First-principles data

crystal  case  functional  remark  H binding energy, EF at the bottom of the Si conduction band, reference interstitial H 2.3 Å into amorphous SiO2, positive when bound [eV]
an O vacancy with added H near the interface of SiO2 on Si(001)  1.1 Å into the amorphous SiO2 from interface 1  HSE  one site in one model; the defect moves or rebonds away from this site; not checked against measurements  0.09